DFT results

[GGA-PBEsol] SrMgInAg in I4/mmm: mass per unit volume = 5.644 g/cm³, mean nearest-neighbour (NN) spacing = 3.031 angstrom, lattice parameter a = 4.913 angstrom, c lattice constant = 16.31 angstrom, average distance d_avg from Mg to the 5 nearest atoms = 2.908 angstrom, average distance d_avg from In to the 5 nearest atoms = 2.995 angstrom
[LDA] WMoS4 in Pmma, sheet, 1 layer: EA = 4.04 eV
[PET-OMat-S (machine-learned potential)] TiTaCN in R3m, Bi-on-Ta substitution (BiTa), substituted fraction x = 1/7: substitutional energy = 7.18 eV
[GGA-PBE] MgZn3Ge2Si2N8 in P1: volume = 11.2 Å3/atom